| crystal | symmetry | system | method | remark | result |
|---|---|---|---|---|---|
| HfO2 | Pca21 | polar orthorhombic structure, axes b < c < a, in tension along [100], other stresses relaxed | r²SCAN | - | volume change (at 1% tensile strain) 0.5 %; volume change (at 2.5% tensile strain) 1.4 %; volume change (at 3.8% tensile strain) 2.3 %; volume change (at 4.4% tensile strain) 2.8 %; volume change (at 5% tensile strain) 3.5 % |
| MoS2 | P63/mmc | 2H polytype, in shear on (0001) along [1-100], other stresses relaxed | r²SCAN+rVV10 | - | volume change (at 1.4% shear strain) 0.0 %; volume change (at 2.4% shear strain) 0.1 %; volume change (at 3% shear strain) 0.2 %; volume change (at 3.5% shear strain) 0.3 %; volume change (at 4.4% shear strain) 0.4 %; volume change (at 5.2% shear strain) 0.6 % |
| VN | Fm$\bar{3}$m | fully relaxed (001)[110] shear deformation | r²SCAN | in r2SCAN the structure is unstable, or nearly so, even before it's strained; run without spin, though a magnetic state lies lower at the highest stress | volume change (at 21% shear strain) 0.0 %; volume change (at 24.5% shear strain) 0.0 %; volume change (at 28% shear strain) 0.1 %; volume change (at 31.5% shear strain) 0.3 %; volume change (at 35% shear strain) 0.7 %; volume change (at 38.5% shear strain) 1.5 % |
| GaN | F$\bar{4}$3m | under uniaxial tension along [110], all other stress components relaxed | r²SCAN | - | volume change (at 1% tensile strain) 0.5 %; volume change (at 2.5% tensile strain) 1.2 %; volume change (at 5% tensile strain) 2.2 %; volume change (at 7.5% tensile strain) 3.2 %; volume change (at 10% tensile strain) 4.0 %; volume change (at 12.5% tensile strain) 4.7 % |
| CuAl2 | I4/mcm | C16 structure, in tension along [001], other stresses relaxed | r²SCAN | - | volume change (at 7.5% tensile strain) 3.0 % |
| W | Im$\bar{3}$m | ordered substitutional alloy with Ag occupying 1/16 of the W sites, W$_{15}$Ag cell in Pm-3m, no net charge, uniaxial-stress tension in [100], other stress components zero | r²SCAN | - | volume change (at 1% tensile strain) 0.4 %; volume change (at 2.5% tensile strain) 1.0 %; volume change (at 5% tensile strain) 1.9 %; volume change (at 7.5% tensile strain) 2.8 %; volume change (at 10% tensile strain) 3.3 %; volume change (at 12.5% tensile strain) 3.7 % |
| Cu | Fm$\bar{3}$m | ordered substitutional alloy with Te occupying 1/16 of the Cu sites, neutral Cu$_{15}$Te cell of space group Im-3m, uniaxial tension along [110], other stress components relaxed | r²SCAN | - | volume change (at 1% tensile strain) 0.2 %; volume change (at 2.5% tensile strain) 0.6 %; volume change (at 5% tensile strain) 1.0 %; volume change (at 6.2% tensile strain) 1.1 %; volume change (at 7.5% tensile strain) 1.2 %; volume change (at 8.8% tensile strain) 1.2 % |
| Os | P6$_3$/mmc | fully relaxed (0001)[2$\bar{1}$$\bar{1}$0] shear deformation | r²SCAN | - | volume change (at 1.4% shear strain) 0.0 %; volume change (at 3.5% shear strain) 0.1 %; volume change (at 7% shear strain) 0.3 % |
| In$_2$O$_3$ | Ia$\bar{3}$ | bixbyite-type, [110] tensile loading, all other stress components relaxed | r²SCAN | - | volume change (at 15% tensile strain) 5.1 %; volume change (at 16.2% tensile strain) 5.5 %; volume change (at 17.5% tensile strain) 6.1 % |
| ZrN | Fm$\bar{3}$m | isotropic in-plane tensile strain, (100) orientation, out-of-plane lattice spacing optimized | r²SCAN | past the first instability in r2SCAN | volume change (at 10% biaxial strain) 16.7 %; volume change (at 12% biaxial strain) 20.2 %; volume change (at 14% biaxial strain) 23.8 %; volume change (at 16% biaxial strain) 27.4 %; volume change (at 18% biaxial strain) 31.1 %; volume change (at 20% biaxial strain) 34.8 % |
| NiAl3 | Pnma | cementite-type structure, axes c < a < b, in shear on (110) along [001], other stresses relaxed | r²SCAN | - | volume change (at 13.1% shear strain) 0.7 % |
| CuI | F$\bar{4}$3m | under uniaxial tension along [110], all other stress components relaxed | r²SCAN | - | volume change (at 1% tensile strain) 0.4 %; volume change (at 2.5% tensile strain) 0.8 %; volume change (at 5% tensile strain) 1.5 %; volume change (at 7.5% tensile strain) 2.2 %; volume change (at 10% tensile strain) 2.8 %; volume change (at 12.5% tensile strain) 3.2 % |
| Al$_3$Sc | Pm$\bar{3}$m | L12 phase, under P = 8 GPa, tensile loading along [100], remaining stress components relaxed, stress and strain referred to the hydrostatically compressed state | r²SCAN | past the first instability in r2SCAN | volume change (at 47.5% tensile strain) 31.6 % |
| FeAl | Pm-3m | in shear on (110) along [001], other stresses relaxed | r²SCAN | a lower, probably false magnetic state was set aside; run without spin, though a magnetic state lies lower at the highest stress; past the first instability in r2SCAN | volume change (at 17.5% shear strain) 2.1 %; volume change (at 21% shear strain) 2.9 %; volume change (at 24.5% shear strain) 3.8 %; volume change (at 28% shear strain) 4.7 %; volume change (at 31.5% shear strain) 5.7 %; volume change (at 35% shear strain) 6.6 % |
| Ni | Fm$\bar{3}$m | under uniaxial tension along [111], all other stress components relaxed | GGA-PBEsol | past the first instability in PBEsol | volume change (at 15% tensile strain) 10.0 %; volume change (at 17.5% tensile strain) 11.8 %; volume change (at 20% tensile strain) 13.7 %; volume change (at 22.5% tensile strain) 15.6 %; volume change (at 25% tensile strain) 17.6 %; volume change (at 27.5% tensile strain) 19.5 % |
| Nb | Im$\bar{3}$m | fully relaxed (110)[1$\bar{1}$0] shear deformation | r²SCAN | - | volume change (at 1.4% shear strain) 0.0 %; volume change (at 3.5% shear strain) 0.0 % |
| BAs | F-43m | in tension along [211], other stresses relaxed | r²SCAN | - | volume change (at 1% tensile strain) 0.8 %; volume change (at 2.5% tensile strain) 1.9 %; volume change (at 5% tensile strain) 3.9 %; volume change (at 7.5% tensile strain) 6.0 %; volume change (at 10% tensile strain) 8.1 %; volume change (at 12.5% tensile strain) 10.2 % |
| HfN | Fm$\bar{3}$m | under uniaxial tension along [110], all other stress components relaxed | r²SCAN | - | volume change (at 1% tensile strain) 0.4 %; volume change (at 2.5% tensile strain) 1.1 %; volume change (at 5% tensile strain) 2.2 %; volume change (at 7.5% tensile strain) 3.4 %; volume change (at 10% tensile strain) 4.7 %; volume change (at 12.5% tensile strain) 6.0 % |
| AlAs | F-43m | under a constant hydrostatic tension of 2 GPa, in shear on (111) along [11-2], other stresses relaxed, stress and strain counted from the hydrostatic state | r²SCAN | - | volume change (at 1.4% shear strain) 0.0 %; volume change (at 3.5% shear strain) 0.0 %; volume change (at 7% shear strain) -0.1 %; volume change (at 10.5% shear strain) -0.3 %; volume change (at 14% shear strain) -0.6 %; volume change (at 17.5% shear strain) -1.0 % |
| NaCl | Fm$\bar{3}$m | fully relaxed (110)[1$\bar{1}$0] shear deformation | r²SCAN | past the first instability in r2SCAN | volume change (at 20.1% shear strain) 6.9 %; volume change (at 21% shear strain) 7.4 %; volume change (at 22.4% shear strain) 8.3 %; volume change (at 24.5% shear strain) 9.6 %; volume change (at 28% shear strain) 11.8 % |
| MoP | P$\bar{6}$m2 | WC structure, sheared on the (0001) plane in the [1$\bar{1}$00] direction, all other stresses zero | r²SCAN | - | volume change (at 19.2% shear strain) 3.1 %; volume change (at 21% shear strain) 3.6 % |
| SiC | F$\bar{4}$3m | fully relaxed (110)[001] shear deformation | r²SCAN | - | volume change (at 1.4% shear strain) 0.0 %; volume change (at 3.5% shear strain) 0.1 %; volume change (at 7% shear strain) 0.2 %; volume change (at 10.5% shear strain) 0.5 %; volume change (at 14% shear strain) 1.0 %; volume change (at 17.5% shear strain) 1.7 % |
| MgAl$_2$O$_4$ | Fd$\bar{3}$m | spinel structure, sheared along [$\bar{1}$$\bar{1}$2] on (111), with the other stress components free to relax | r²SCAN | - | volume change (at 21% shear strain) 0.4 % |
| CoAl | Pm$\bar{3}$m | uniaxial tension along [100] superimposed on a constant hydrostatic pressure of 4 GPa, other stress components relaxed, stress and strain relative to the hydrostatic state | r²SCAN | run without spin, though a magnetic state lies lower at the highest stress; past the first instability in r2SCAN | volume change (at 27.5% tensile strain) 8.5 %; volume change (at 30% tensile strain) 9.3 %; volume change (at 32.5% tensile strain) 10.3 %; volume change (at 35% tensile strain) 11.5 %; volume change (at 37.5% tensile strain) 12.7 %; volume change (at 40% tensile strain) 13.9 % |